Mn_5 cluster on monolayer MoTe2 by r²SCAN+rVV10 (remark: this method missed its lab check; reactions weren't searched for, so a lower one may exist) → energy of a surface-bond-breaking form relative to the ground-state intact form -5.54 eV